{"formula": "Ti substituting for Si at the coincidence interface of tetragonal WSi2(110) with Ti-terminated TiN(111)", "case": "1 solute per 0.71 nm², 4:9 surface unit cell match, twist angle 0.2°, TiN strain 1.2% and 0.4%", "xc": "r²SCAN", "remark": "not checked against measurements; an idealized interface, with no sites tried inside the TiN", "solute segregation energy to the energetically preferred site from a substitutional site in bulk WSi₂ (negative if bound) [eV]": -0.70}